r2SCAN meta-GGA run on Bi3Y4 (I-43d) finished: mean spins with what they induce (Y) = 0.73 μB
r2SCAN+U run on VZr2Ba3O9 (C2/m) finished: mean spins with what they induce (V) = 1 μB